Relaxed structures from a DFT study of the etch step (*Cl)(*O)(*OH)2AlCl2 → the surface without it + AlCl3(g) (AlCl3 leaving; once the site has reacted with 3 HCl) on bare amorphous Al2O3

They can include metastable forms, forms that only their symmetry keeps from distorting, and reference structures, such as a clean host or a free molecule. Many lattices were held, and may come from another functional. Learned potentials proposed many of the starting structures, and made any amorphous part.

A slab (36 Al, 2 Cl, 8 H and 57 O atoms), relaxed in r2SCAN+rVV10 with the first 52 atoms held:
103
Lattice="10.3634 0 0 -0.0736 10.699 0 0 0 25" pbc="T T F"
H 0.559 4.656 6
H 9.607 0.713 6.199
H 5.632 10.403 6.731
O 0.467 5.129 6.829
O 9.748 10.666 6.761
H 9.216 6.821 7.071
O 5.081 10.394 7.52
H 5.85 3.325 7.611
H 1.074 0.032 7.696
O 8.667 6.339 7.703
O 9.895 2.857 7.856
O 7.309 9.059 7.923
O 7.394 1.112 8.008
O 5.21 2.731 8.013
O 2.407 3.369 8.13
Al 9.449 4.684 8.081
Al 1.776 5.05 8.104
O 2.843 6.349 8.106
Al 8.641 10.293 8.097
O 1.708 0.529 8.281
Al 1.059 2.227 8.485
Al 5.694 1.061 8.626
O 7.882 4.029 8.639
O 9.609 8.793 8.656
Al 8.473 2.212 8.85
Al 5.698 9.097 8.78
Al 8.071 7.672 8.858
O 3.776 9.044 9.201
Al 3.864 3.176 9.336
O 0.419 4.942 9.326
O 9.387 0.712 9.424
Al 3.141 7.388 9.432
O 4.031 1.361 9.509
O 6.329 7.542 9.528
Al 2.936 10.63 9.5
O 5.972 10.427 9.972
Al 6.879 4.149 10.114
O 0.801 2.328 10.245
O 5.134 4.168 10.174
Al 10.305 8.272 10.16
O 1.593 7.613 10.329
O 9.011 7.104 10.36
O 7.605 2.534 10.503
O 2.728 4.054 10.619
Al 0.226 0.58 10.739
O 4.096 6.629 10.674
Al 0.954 4.024 10.781
O 1.936 10.629 10.955
O 7.274 5.504 11.122
Al 5.875 6.843 11.183
O 9.971 9.604 11.252
Al 4.009 4.947 11.604
Al 5.884 10.108 11.679
Al 8.949 6.031 11.762
Al 8.114 1.807 11.976
O 10.158 4.66 11.984
Al 1.862 7.158 12.048
O 9.792 1.354 12.176
O 6.271 8.392 12.164
O 7.291 0.329 12.437
O 0.139 7.333 12.469
O 5.219 5.937 12.64
O 4.409 10.547 12.575
O 4.549 3.455 12.7
O 2.474 5.622 12.664
Al 2.513 10.369 12.684
O 2.615 8.504 12.913
Al 10.106 8.981 12.903
O 2.3 1.436 13.313
O 7.563 2.733 13.422
O 8.532 5.87 13.487
Al 0.498 1.311 13.636
O 0.79 10.238 13.558
Al 3.456 2.617 13.847
Al 5.9 3.221 13.839
Al 6.912 8.343 13.83
O 8.569 8.994 13.771
Al 9.969 4.76 13.896
O 0.093 2.996 14.095
Al 7.906 10.607 14.067
Al 4.897 0.046 14.351
Al 5.127 6.026 14.358
O 4.986 1.802 14.532
Al 2.361 5.385 14.464
O 6.373 9.916 14.607
Al 2.866 8.326 14.687
O 9.092 0.962 14.838
Al 8.837 2.671 14.753
O 0.701 5.77 14.847
O 2.978 3.874 14.878
O 6.099 4.624 14.887
O 3.565 6.684 14.908
O 6.466 7.062 14.867
O 3.543 9.852 15.028
Al 7.683 5.64 15.055
O 8.73 4.239 15.372
O 1.285 8.18 15.491
H 1.01 8.997 15.955
O 8.752 6.633 16.155
Al 0.209 6.89 16.306
H 8.397 7.399 16.639
Cl 9.822 8.847 17.471
Cl 1.297 5.849 17.801

A slab (36 Al, 3 Cl, 9 H and 57 O atoms), relaxed in r2SCAN+rVV10 with the first 52 atoms held:
105
Lattice="10.3634 0 0 -0.0736 10.699 0 0 0 25" pbc="T T F"
H 0.559 4.656 6
H 9.607 0.713 6.199
H 5.632 10.403 6.731
O 0.467 5.129 6.829
O 9.748 10.666 6.761
H 9.216 6.821 7.071
O 5.081 10.394 7.52
H 5.85 3.325 7.611
H 1.074 0.032 7.696
O 8.667 6.339 7.703
O 9.895 2.857 7.856
O 7.309 9.059 7.923
O 7.394 1.112 8.008
O 5.21 2.731 8.013
O 2.407 3.369 8.13
Al 9.449 4.684 8.081
Al 1.776 5.05 8.104
O 2.843 6.349 8.106
Al 8.641 10.293 8.097
O 1.708 0.529 8.281
Al 1.059 2.227 8.485
Al 5.694 1.061 8.626
O 7.882 4.029 8.639
O 9.609 8.793 8.656
Al 8.473 2.212 8.85
Al 5.698 9.097 8.78
Al 8.071 7.672 8.858
O 3.776 9.044 9.201
Al 3.864 3.176 9.336
O 0.419 4.942 9.326
O 9.387 0.712 9.424
Al 3.141 7.388 9.432
O 4.031 1.361 9.509
O 6.329 7.542 9.528
Al 2.936 10.63 9.5
O 5.972 10.427 9.972
Al 6.879 4.149 10.114
O 0.801 2.328 10.245
O 5.134 4.168 10.174
Al 10.305 8.272 10.16
O 1.593 7.613 10.329
O 9.011 7.104 10.36
O 7.605 2.534 10.503
O 2.728 4.054 10.619
Al 0.226 0.58 10.739
O 4.096 6.629 10.674
Al 0.954 4.024 10.781
O 1.936 10.629 10.955
O 7.274 5.504 11.122
Al 5.875 6.843 11.183
O 9.971 9.604 11.252
Al 4.009 4.947 11.604
Al 5.883 10.15 11.683
O 10.101 4.633 11.837
Al 8.926 5.985 11.784
Al 8.131 1.872 11.987
Al 1.803 7.129 12.065
O 9.804 1.398 12.174
O 6.288 8.431 12.169
O 7.263 0.418 12.462
O 0.074 7.323 12.548
O 5.169 5.964 12.614
O 4.392 10.545 12.58
O 2.061 5.498 12.654
Al 2.49 10.381 12.717
O 4.495 3.516 12.755
O 2.53 8.478 12.944
Al 10.104 9.021 12.923
O 2.289 1.491 13.362
O 7.577 2.868 13.392
Al 0.373 5.023 13.561
O 8.799 5.618 13.591
O 0.779 10.293 13.568
Al 0.479 1.398 13.659
Al 5.888 3.252 13.848
Al 6.925 8.463 13.838
O 8.577 9.123 13.802
Al 3.434 2.676 13.927
Al 7.996 0.052 14.09
O 0.178 3.213 14.054
Al 5.15 6.071 14.321
Al 4.87 0.063 14.357
O 4.992 1.819 14.522
Al 8.908 2.95 14.631
O 6.389 10.009 14.642
O 9.147 1.183 14.746
Al 2.789 8.289 14.722
O 6.126 4.684 14.833
O 6.551 7.078 14.752
O 3.616 6.697 14.916
Al 7.762 5.658 15.025
O 3.508 9.833 14.987
O 3.079 3.84 15.101
O 0.875 5.677 15.18
Al 2.565 5.353 15.627
O 1.267 8.113 15.666
O 8.393 4.088 15.835
O 8.797 6.776 16.037
H 1.109 8.883 16.239
H 8.995 4.263 16.645
Al 0.207 6.687 16.582
H 8.375 7.351 16.691
Cl 2.77 5.98 17.662
Cl 10.148 4.884 17.936
Cl 10.227 8.243 18.128

A slab (36 Al, 3 Cl, 9 H and 57 O atoms), relaxed in r2SCAN+rVV10 with the first 52 atoms held:
105
Lattice="10.3634 0 0 -0.0736 10.699 0 0 0 25" pbc="T T F"
H 0.559 4.656 6
H 9.607 0.713 6.199
H 5.632 10.403 6.731
O 0.467 5.129 6.829
O 9.748 10.666 6.761
H 9.216 6.821 7.071
O 5.081 10.394 7.52
H 5.85 3.325 7.611
H 1.074 0.032 7.696
O 8.667 6.339 7.703
O 9.895 2.857 7.856
O 7.309 9.059 7.923
O 7.394 1.112 8.008
O 5.21 2.731 8.013
O 2.407 3.369 8.13
Al 9.449 4.684 8.081
Al 1.776 5.05 8.104
O 2.843 6.349 8.106
Al 8.641 10.293 8.097
O 1.708 0.529 8.281
Al 1.059 2.227 8.485
Al 5.694 1.061 8.626
O 7.882 4.029 8.639
O 9.609 8.793 8.656
Al 8.473 2.212 8.85
Al 5.698 9.097 8.78
Al 8.071 7.672 8.858
O 3.776 9.044 9.201
Al 3.864 3.176 9.336
O 0.419 4.942 9.326
O 9.387 0.712 9.424
Al 3.141 7.388 9.432
O 4.031 1.361 9.509
O 6.329 7.542 9.528
Al 2.936 10.63 9.5
O 5.972 10.427 9.972
Al 6.879 4.149 10.114
O 0.801 2.328 10.245
O 5.134 4.168 10.174
Al 10.305 8.272 10.16
O 1.593 7.613 10.329
O 9.011 7.104 10.36
O 7.605 2.534 10.503
O 2.728 4.054 10.619
Al 0.226 0.58 10.739
O 4.096 6.629 10.674
Al 0.954 4.024 10.781
O 1.936 10.629 10.955
O 7.274 5.504 11.122
Al 5.875 6.843 11.183
O 9.971 9.604 11.252
Al 4.009 4.947 11.604
Al 5.866 10.131 11.668
Al 8.922 6.034 11.767
O 10.163 4.679 11.902
Al 8.085 1.846 11.996
Al 1.82 7.182 12.084
O 9.761 1.418 12.171
O 6.252 8.404 12.159
O 7.269 0.367 12.441
O 0.04 7.297 12.502
O 4.407 10.587 12.519
O 2.39 5.593 12.635
O 5.227 5.92 12.627
O 4.486 3.477 12.706
Al 2.466 10.348 12.845
Al 10.06 8.994 12.914
O 2.51 8.458 13.046
O 2.154 1.544 13.249
O 7.509 2.792 13.458
O 8.586 5.56 13.562
O 0.664 10.283 13.591
Al 0.408 1.353 13.651
Al 10.204 4.81 13.681
Al 3.372 2.623 13.83
Al 5.821 3.239 13.842
Al 6.84 8.406 13.837
O 8.51 9.021 13.785
Al 7.853 10.643 14.069
O 10.307 3.102 14.171
Al 4.81 0.097 14.304
Al 5.135 6.052 14.342
Al 2.406 5.408 14.436
O 4.919 1.838 14.528
O 6.292 9.965 14.585
O 3.166 10.176 14.64
O 9.021 1.021 14.847
Al 8.718 2.728 14.8
O 0.734 5.774 14.833
O 3.575 6.652 14.838
O 6.524 7.039 14.792
O 2.884 3.858 14.88
O 6.073 4.632 14.887
Al 2.962 8.417 14.958
Al 7.651 5.611 15.074
O 1.346 8.083 15.748
O 8.381 4.045 15.915
O 8.775 6.644 16.05
Al 0.228 6.733 16.389
H 1.174 8.788 16.401
H 9.086 4.244 16.586
H 8.408 7.268 16.698
Cl 4.32 8.652 16.738
Cl 0.53 4.959 17.634
Cl 10.053 8.242 18.004

A slab (36 Al, 3 Cl, 9 H and 57 O atoms), relaxed in r2SCAN+rVV10 with the first 52 atoms held:
105
Lattice="10.3634 0 0 -0.0736 10.699 0 0 0 25" pbc="T T F"
H 0.559 4.656 6
H 9.607 0.713 6.199
H 5.632 10.403 6.731
O 0.467 5.129 6.829
O 9.748 10.666 6.761
H 9.216 6.821 7.071
O 5.081 10.394 7.52
H 5.85 3.325 7.611
H 1.074 0.032 7.696
O 8.667 6.339 7.703
O 9.895 2.857 7.856
O 7.309 9.059 7.923
O 7.394 1.112 8.008
O 5.21 2.731 8.013
O 2.407 3.369 8.13
Al 9.449 4.684 8.081
Al 1.776 5.05 8.104
O 2.843 6.349 8.106
Al 8.641 10.293 8.097
O 1.708 0.529 8.281
Al 1.059 2.227 8.485
Al 5.694 1.061 8.626
O 7.882 4.029 8.639
O 9.609 8.793 8.656
Al 8.473 2.212 8.85
Al 5.698 9.097 8.78
Al 8.071 7.672 8.858
O 3.776 9.044 9.201
Al 3.864 3.176 9.336
O 0.419 4.942 9.326
O 9.387 0.712 9.424
Al 3.141 7.388 9.432
O 4.031 1.361 9.509
O 6.329 7.542 9.528
Al 2.936 10.63 9.5
O 5.972 10.427 9.972
Al 6.879 4.149 10.114
O 0.801 2.328 10.245
O 5.134 4.168 10.174
Al 10.305 8.272 10.16
O 1.593 7.613 10.329
O 9.011 7.104 10.36
O 7.605 2.534 10.503
O 2.728 4.054 10.619
Al 0.226 0.58 10.739
O 4.096 6.629 10.674
Al 0.954 4.024 10.781
O 1.936 10.629 10.955
O 7.274 5.504 11.122
Al 5.875 6.843 11.183
O 9.971 9.604 11.252
Al 4.009 4.947 11.604
Al 5.854 10.144 11.675
Al 8.931 6.036 11.76
O 10.172 4.676 11.909
Al 8.081 1.868 12.007
Al 1.808 7.154 12.049
O 9.763 1.464 12.157
O 6.241 8.419 12.159
O 7.232 0.405 12.465
O 0.04 7.242 12.466
O 5.232 5.917 12.611
O 4.37 10.569 12.551
O 4.513 3.475 12.707
O 2.402 5.594 12.658
Al 2.455 10.4 12.752
O 2.405 8.523 12.96
Al 10.176 8.946 13.016
O 2.218 1.571 13.291
O 7.529 2.829 13.465
O 0.711 10.394 13.516
Al 0.428 1.432 13.621
O 8.587 5.585 13.552
Al 10.23 4.885 13.691
Al 6.879 8.422 13.819
O 8.533 9.056 13.75
Al 3.421 2.659 13.866
Al 5.843 3.254 13.857
Al 7.875 10.664 14.072
O -0.016 3.159 14.172
Al 4.818 0.067 14.324
Al 5.123 6.094 14.311
O 4.941 1.823 14.536
Al 2.439 5.441 14.474
O 6.314 9.962 14.614
O 3.571 6.785 14.747
O 9.045 1.066 14.822
Al 8.753 2.78 14.802
O 6.489 7.083 14.794
Al 2.6 8.385 14.843
O 3.31 9.982 14.846
O 3.011 3.925 14.922
O 6.058 4.673 14.88
O 0.781 5.79 14.89
O 0.673 8.327 14.966
Al 7.642 5.639 15.063
H 0.42 9.108 15.499
O 8.392 4.097 15.901
O 8.737 6.717 15.975
Al 0.196 6.96 16.33
H 8.365 7.423 16.534
H 9.069 4.353 16.605
Cl 2.378 7.715 17.078
Cl 9.715 8.793 17.521
Cl 0.159 5.228 17.761

A slab (36 Al, 3 Cl, 9 H and 57 O atoms), relaxed in r2SCAN+rVV10 with the first 52 atoms held:
105
Lattice="10.3634 0 0 -0.0736 10.699 0 0 0 27.5" pbc="T T F"
H 0.559 4.656 6
H 9.607 0.713 6.199
H 5.632 10.403 6.731
O 0.467 5.129 6.829
O 9.748 10.666 6.761
H 9.216 6.821 7.071
O 5.081 10.394 7.52
H 5.85 3.325 7.611
H 1.074 0.032 7.696
O 8.667 6.339 7.703
O 9.895 2.857 7.856
O 7.309 9.059 7.923
O 7.394 1.112 8.008
O 5.21 2.731 8.013
O 2.407 3.369 8.13
Al 9.449 4.684 8.081
Al 1.776 5.05 8.104
O 2.843 6.349 8.106
Al 8.641 10.293 8.097
O 1.708 0.529 8.281
Al 1.059 2.227 8.485
Al 5.694 1.061 8.626
O 7.882 4.029 8.639
O 9.609 8.793 8.656
Al 8.473 2.212 8.85
Al 5.698 9.097 8.78
Al 8.071 7.672 8.858
O 3.776 9.044 9.201
Al 3.864 3.176 9.336
O 0.419 4.942 9.326
O 9.387 0.712 9.424
Al 3.141 7.388 9.432
O 4.031 1.361 9.509
O 6.329 7.542 9.528
Al 2.936 10.63 9.5
O 5.972 10.427 9.972
Al 6.879 4.149 10.114
O 0.801 2.328 10.245
O 5.134 4.168 10.174
Al 10.305 8.272 10.16
O 1.593 7.613 10.329
O 9.011 7.104 10.36
O 7.605 2.534 10.503
O 2.728 4.054 10.619
Al 0.226 0.58 10.739
O 4.096 6.629 10.674
Al 0.954 4.024 10.781
O 1.936 10.629 10.955
O 7.274 5.504 11.122
Al 5.875 6.843 11.183
O 9.971 9.604 11.252
Al 4.009 4.947 11.604
Al 5.852 10.144 11.676
Al 8.931 6.036 11.761
O 10.17 4.675 11.907
Al 8.082 1.868 12.006
Al 1.808 7.154 12.049
O 9.763 1.462 12.158
O 6.24 8.419 12.158
O 7.232 0.404 12.462
O 0.04 7.241 12.466
O 5.233 5.915 12.607
O 4.368 10.567 12.553
O 4.512 3.474 12.707
O 2.4 5.592 12.655
Al 2.453 10.398 12.751
O 2.402 8.523 12.961
Al 10.175 8.945 13.017
O 2.217 1.567 13.294
O 7.527 2.827 13.464
O 0.711 10.391 13.519
Al 0.427 1.429 13.624
O 8.588 5.584 13.553
Al 10.229 4.882 13.689
Al 6.877 8.424 13.818
O 8.532 9.056 13.751
Al 3.419 2.658 13.865
Al 5.842 3.253 13.856
Al 7.874 10.665 14.07
O -0.017 3.157 14.173
Al 4.814 0.066 14.327
Al 5.125 6.095 14.306
O 4.938 1.822 14.537
Al 2.439 5.439 14.471
O 6.313 9.964 14.611
O 3.572 6.783 14.737
O 9.045 1.064 14.823
Al 8.751 2.778 14.801
O 6.492 7.082 14.788
Al 2.6 8.381 14.845
O 3.008 3.923 14.921
O 6.058 4.672 14.877
O 0.781 5.788 14.887
O 3.311 9.977 14.855
O 0.674 8.324 14.976
Al 7.643 5.638 15.064
H 0.422 9.105 15.51
O 8.388 4.093 15.901
O 8.739 6.714 15.978
Al 0.201 6.947 16.335
H 8.369 7.416 16.542
H 9.069 4.347 16.604
Cl 2.389 7.691 17.076
Cl 9.738 8.756 17.56
Cl 0.164 5.204 17.754

A slab (36 Al, 3 Cl, 9 H and 57 O atoms), relaxed in r2SCAN+rVV10 with the first 52 atoms held:
105
Lattice="10.3634 0 0 -0.0736 10.699 0 0 0 27.5" pbc="T T F"
H 0.559 4.656 6
H 9.607 0.713 6.199
H 5.632 10.403 6.731
O 0.467 5.129 6.829
O 9.748 10.666 6.761
H 9.216 6.821 7.071
O 5.081 10.394 7.52
H 5.85 3.325 7.611
H 1.074 0.032 7.696
O 8.667 6.339 7.703
O 9.895 2.857 7.856
O 7.309 9.059 7.923
O 7.394 1.112 8.008
O 5.21 2.731 8.013
O 2.407 3.369 8.13
Al 9.449 4.684 8.081
Al 1.776 5.05 8.104
O 2.843 6.349 8.106
Al 8.641 10.293 8.097
O 1.708 0.529 8.281
Al 1.059 2.227 8.485
Al 5.694 1.061 8.626
O 7.882 4.029 8.639
O 9.609 8.793 8.656
Al 8.473 2.212 8.85
Al 5.698 9.097 8.78
Al 8.071 7.672 8.858
O 3.776 9.044 9.201
Al 3.864 3.176 9.336
O 0.419 4.942 9.326
O 9.387 0.712 9.424
Al 3.141 7.388 9.432
O 4.031 1.361 9.509
O 6.329 7.542 9.528
Al 2.936 10.63 9.5
O 5.972 10.427 9.972
Al 6.879 4.149 10.114
O 0.801 2.328 10.245
O 5.134 4.168 10.174
Al 10.305 8.272 10.16
O 1.593 7.613 10.329
O 9.011 7.104 10.36
O 7.605 2.534 10.503
O 2.728 4.054 10.619
Al 0.226 0.58 10.739
O 4.096 6.629 10.674
Al 0.954 4.024 10.781
O 1.936 10.629 10.955
O 7.274 5.504 11.122
Al 5.875 6.843 11.183
O 9.971 9.604 11.252
Al 4.009 4.947 11.604
Al 5.882 10.151 11.683
O 10.101 4.633 11.837
Al 8.926 5.985 11.782
Al 8.131 1.872 11.987
Al 1.804 7.128 12.064
O 9.803 1.398 12.175
O 6.286 8.431 12.166
O 7.262 0.418 12.462
O 0.075 7.322 12.546
O 5.17 5.962 12.612
O 4.392 10.549 12.581
O 2.062 5.499 12.658
Al 2.491 10.383 12.715
O 4.493 3.517 12.759
O 2.535 8.479 12.938
Al 10.106 9.02 12.923
O 2.289 1.493 13.365
O 7.575 2.865 13.394
Al 0.364 5.024 13.562
O 8.798 5.615 13.588
O 0.781 10.293 13.565
Al 0.478 1.397 13.659
Al 6.925 8.464 13.834
O 8.576 9.123 13.796
Al 3.432 2.679 13.933
Al 5.887 3.251 13.85
Al 7.996 0.05 14.089
O 0.175 3.211 14.055
Al 5.15 6.07 14.317
Al 4.87 0.064 14.358
O 4.99 1.82 14.527
Al 8.905 2.946 14.633
O 6.389 10.008 14.641
O 9.147 1.178 14.748
O 6.552 7.076 14.743
Al 2.791 8.29 14.714
O 6.125 4.683 14.835
O 3.617 6.697 14.918
Al 7.763 5.658 15.022
O 3.508 9.832 14.988
O 3.079 3.844 15.108
O 0.862 5.673 15.182
Al 2.553 5.359 15.62
O 1.258 8.119 15.636
O 8.393 4.088 15.833
O 8.797 6.784 16.025
H 1.089 8.898 16.194
Al 0.207 6.699 16.582
H 8.985 4.27 16.651
H 8.374 7.362 16.675
Cl 2.693 6.022 17.654
Cl 10.093 4.923 17.962
Cl 10.206 8.304 18.082

A slab (36 Al, 3 Cl, 9 H and 57 O atoms), relaxed in r2SCAN+rVV10 with the first 52 atoms held:
105
Lattice="10.3634 0 0 -0.0736 10.699 0 0 0 27.5" pbc="T T F"
H 0.559 4.656 6
H 9.607 0.713 6.199
H 5.632 10.403 6.731
O 0.467 5.129 6.829
O 9.748 10.666 6.761
H 9.216 6.821 7.071
O 5.081 10.394 7.52
H 5.85 3.325 7.611
H 1.074 0.032 7.696
O 8.667 6.339 7.703
O 9.895 2.857 7.856
O 7.309 9.059 7.923
O 7.394 1.112 8.008
O 5.21 2.731 8.013
O 2.407 3.369 8.13
Al 9.449 4.684 8.081
Al 1.776 5.05 8.104
O 2.843 6.349 8.106
Al 8.641 10.293 8.097
O 1.708 0.529 8.281
Al 1.059 2.227 8.485
Al 5.694 1.061 8.626
O 7.882 4.029 8.639
O 9.609 8.793 8.656
Al 8.473 2.212 8.85
Al 5.698 9.097 8.78
Al 8.071 7.672 8.858
O 3.776 9.044 9.201
Al 3.864 3.176 9.336
O 0.419 4.942 9.326
O 9.387 0.712 9.424
Al 3.141 7.388 9.432
O 4.031 1.361 9.509
O 6.329 7.542 9.528
Al 2.936 10.63 9.5
O 5.972 10.427 9.972
Al 6.879 4.149 10.114
O 0.801 2.328 10.245
O 5.134 4.168 10.174
Al 10.305 8.272 10.16
O 1.593 7.613 10.329
O 9.011 7.104 10.36
O 7.605 2.534 10.503
O 2.728 4.054 10.619
Al 0.226 0.58 10.739
O 4.096 6.629 10.674
Al 0.954 4.024 10.781
O 1.936 10.629 10.955
O 7.274 5.504 11.122
Al 5.875 6.843 11.183
O 9.971 9.604 11.252
Al 4.009 4.947 11.604
Al 5.846 10.132 11.675
Al 8.935 6.036 11.802
O 10.189 4.688 11.92
Al 8.126 1.814 11.983
Al 1.839 7.199 12.063
O 9.791 1.318 12.222
O 6.229 8.41 12.156
O 7.263 0.346 12.411
O 0.08 7.306 12.499
O 5.252 5.896 12.585
O 4.392 10.608 12.577
Al 2.487 10.427 12.671
O 4.443 3.502 12.76
O 2.398 5.695 12.778
O 2.637 8.568 12.835
Al 10.098 8.993 12.912
O 2.225 1.516 13.184
O 7.483 2.73 13.429
O 8.639 5.588 13.622
O 0.8 10.212 13.599
Al 10.195 4.717 13.72
O 8.542 9.013 13.741
Al 0.483 1.279 13.801
Al 5.822 3.232 13.85
Al 6.88 8.394 13.813
Al 3.345 2.647 13.89
Al 7.872 10.623 14.022
O 10.231 2.994 14.075
Al 5.238 6.048 14.287
Al 4.855 0.093 14.353
O 4.893 1.845 14.566
Al 2.343 5.73 14.643
Al 2.923 8.366 14.606
O 6.335 9.949 14.59
Al 8.681 2.633 14.782
O 3.797 6.816 14.825
O 6.593 7.04 14.763
O 9.016 0.937 14.87
O 2.833 3.964 14.901
O 6.074 4.625 14.874
O 1.476 7.493 15.034
O 3.493 9.906 15.017
O 0.726 5.123 15.146
Al 7.704 5.596 15.203
H 0.777 7.407 15.69
O 8.274 3.913 15.86
Cl 1.604 1.561 16.059
Al 1.518 3.876 16.278
O 8.569 6.403 16.467
H 8.871 4.008 16.659
H 8.182 7.142 16.936
Cl 2.764 5.293 17.407
Cl -0.02 3.625 17.853

A slab (36 Al, 3 Cl, 9 H and 57 O atoms), relaxed in r2SCAN+rVV10 with the first 52 atoms held:
105
Lattice="10.3634 0 0 -0.0736 10.699 0 0 0 27.5" pbc="T T F"
H 0.559 4.656 6
H 9.607 0.713 6.199
H 5.632 10.403 6.731
O 0.467 5.129 6.829
O 9.748 10.666 6.761
H 9.216 6.821 7.071
O 5.081 10.394 7.52
H 5.85 3.325 7.611
H 1.074 0.032 7.696
O 8.667 6.339 7.703
O 9.895 2.857 7.856
O 7.309 9.059 7.923
O 7.394 1.112 8.008
O 5.21 2.731 8.013
O 2.407 3.369 8.13
Al 9.449 4.684 8.081
Al 1.776 5.05 8.104
O 2.843 6.349 8.106
Al 8.641 10.293 8.097
O 1.708 0.529 8.281
Al 1.059 2.227 8.485
Al 5.694 1.061 8.626
O 7.882 4.029 8.639
O 9.609 8.793 8.656
Al 8.473 2.212 8.85
Al 5.698 9.097 8.78
Al 8.071 7.672 8.858
O 3.776 9.044 9.201
Al 3.864 3.176 9.336
O 0.419 4.942 9.326
O 9.387 0.712 9.424
Al 3.141 7.388 9.432
O 4.031 1.361 9.509
O 6.329 7.542 9.528
Al 2.936 10.63 9.5
O 5.972 10.427 9.972
Al 6.879 4.149 10.114
O 0.801 2.328 10.245
O 5.134 4.168 10.174
Al 10.305 8.272 10.16
O 1.593 7.613 10.329
O 9.011 7.104 10.36
O 7.605 2.534 10.503
O 2.728 4.054 10.619
Al 0.226 0.58 10.739
O 4.096 6.629 10.674
Al 0.954 4.024 10.781
O 1.936 10.629 10.955
O 7.274 5.504 11.122
Al 5.875 6.843 11.183
O 9.971 9.604 11.252
Al 4.009 4.947 11.604
Al 5.868 10.136 11.675
Al 8.935 6.055 11.784
O 10.144 4.662 11.915
Al 8.124 1.855 11.995
Al 1.849 7.131 12.018
O 9.795 1.415 12.205
O 6.256 8.415 12.152
O 7.271 0.379 12.414
O 0.09 7.223 12.436
O 5.218 5.954 12.631
Al 2.486 10.422 12.641
O 4.39 10.588 12.576
O 2.491 5.588 12.659
O 4.487 3.534 12.783
O 2.585 8.525 12.808
Al 10.263 8.884 13.104
O 2.24 1.566 13.173
O 7.515 2.789 13.465
O 0.834 10.333 13.499
O 8.541 5.625 13.625
Al 0.482 1.354 13.728
Al 10.132 4.808 13.713
O 8.584 8.988 13.745
Al 3.437 2.58 13.821
Al 6.918 8.39 13.805
Al 5.856 3.257 13.895
Al 7.931 10.609 13.988
O 10.305 3.094 14.152
Al 5.123 6.14 14.333
Al 4.868 0.019 14.359
Al 2.384 5.402 14.443
O 4.929 1.801 14.529
Al 2.651 8.366 14.609
O 6.383 9.953 14.574
O 9.058 0.968 14.816
Al 8.745 2.665 14.797
O 0.761 5.631 14.814
O 6.491 7.104 14.818
O 0.898 8.203 14.84
O 5.986 4.683 14.91
O 3.516 6.721 14.894
O 2.877 3.79 15.013
O 3.507 9.796 14.99
H 0.607 7.287 15.066
Al 7.6 5.619 15.204
O 8.291 3.922 15.891
Cl 1.463 1.274 16.181
H 8.837 4.21 16.645
O 8.372 6.265 16.601
Al 2.443 3.165 16.675
H 8.259 7.158 16.92
Cl 4.253 2.817 17.692
Cl 1.09 4.418 17.693

A slab (35 Al, 9 H and 57 O atoms), relaxed in r2SCAN+rVV10 with the first 52 atoms held:
101
Lattice="10.3634 0 0 -0.0736 10.699 0 0 0 27.5" pbc="T T F"
H 0.559 4.656 6
H 9.607 0.713 6.199
H 5.632 10.403 6.731
O 0.467 5.129 6.829
O 9.748 10.666 6.761
H 9.216 6.821 7.071
O 5.081 10.394 7.52
H 5.85 3.325 7.611
H 1.074 0.032 7.696
O 8.667 6.339 7.703
O 9.895 2.857 7.856
O 7.309 9.059 7.923
O 7.394 1.112 8.008
O 5.21 2.731 8.013
O 2.407 3.369 8.13
Al 9.449 4.684 8.081
Al 1.776 5.05 8.104
O 2.843 6.349 8.106
Al 8.641 10.293 8.097
O 1.708 0.529 8.281
Al 1.059 2.227 8.485
Al 5.694 1.061 8.626
O 7.882 4.029 8.639
O 9.609 8.793 8.656
Al 8.473 2.212 8.85
Al 5.698 9.097 8.78
Al 8.071 7.672 8.858
O 3.776 9.044 9.201
Al 3.864 3.176 9.336
O 0.419 4.942 9.326
O 9.387 0.712 9.424
Al 3.141 7.388 9.432
O 4.031 1.361 9.509
O 6.329 7.542 9.528
Al 2.936 10.63 9.5
O 5.972 10.427 9.972
Al 6.879 4.149 10.114
O 0.801 2.328 10.245
O 5.134 4.168 10.174
Al 10.305 8.272 10.16
O 1.593 7.613 10.329
O 9.011 7.104 10.36
O 7.605 2.534 10.503
O 2.728 4.054 10.619
Al 0.226 0.58 10.739
O 4.096 6.629 10.674
Al 0.954 4.024 10.781
O 1.936 10.629 10.955
O 7.274 5.504 11.122
Al 5.875 6.843 11.183
O 9.971 9.604 11.252
Al 4.009 4.947 11.604
Al 5.864 10.132 11.673
Al 8.944 6.046 11.788
O 10.157 4.651 11.933
Al 8.096 1.846 11.987
Al 1.845 7.143 12.02
O 9.777 1.439 12.167
O 6.248 8.413 12.155
O 7.271 0.366 12.429
O 0.081 7.223 12.445
O 5.211 5.945 12.638
O 4.389 10.589 12.567
O 4.547 3.455 12.684
O 2.478 5.619 12.659
Al 2.487 10.437 12.66
O 2.558 8.554 12.803
Al 10.254 8.885 13.113
O 2.25 1.567 13.284
O 7.533 2.784 13.452
O 0.8 10.361 13.501
Al 0.46 1.384 13.62
O 8.572 5.607 13.64
Al 10.179 4.812 13.734
Al 6.896 8.38 13.811
O 8.57 8.98 13.763
Al 3.457 2.655 13.852
Al 5.859 3.252 13.857
Al 7.919 10.601 14.012
O 10.334 3.074 14.184
Al 4.857 0.047 14.342
Al 5.091 6.1 14.347
O 4.961 1.808 14.543
Al 2.41 5.413 14.473
Al 2.648 8.393 14.598
O 6.361 9.944 14.588
O 9.073 0.964 14.822
Al 8.745 2.662 14.778
O 6.479 7.081 14.814
O 0.889 8.214 14.834
O 3.103 3.937 14.912
O 6.016 4.664 14.891
O 0.775 5.628 14.877
O 3.517 6.796 14.891
H 0.624 7.28 15.036
O 3.445 9.873 14.964
Al 7.59 5.602 15.18
O 8.276 3.883 15.898
O 8.325 6.205 16.629
H 8.774 4.214 16.661
H 8.259 7.121 16.894
